First-principles data

| Compound | Space group | Method | Remark | ΔE<sub>mix</sub> vs. I4/mmm CaAl<sub>4</sub> and I4/mmm CaGa<sub>4</sub> [meV per atom] |
|---|---|---|---|---|
| Ca2Al7Ga | C222 | MS-PBEl | doubtful: it includes the strain energy of another functional's geometry | 8.921 |